First-principles data

At the PET-OMat-S (machine-learned potential) level, Cr(Ta) in beta-Ta₂N (1 out of 18) shows an energy of substitution of 1.38 eV.